Computed values

At the r²SCAN level, alpha-SrSi2 shows a calculated density of 3.415 g/cm^3, a mean NN distance of 2.682 Å, a lattice constant a of 6.539 Å and a mean distance d_avg of the 8 nearest atoms from the Sr site of 3.289 Å. Measurements on it find a density of 3.35 g/cm³ (cubic) and a = 6.54 Å (SrSi2 type).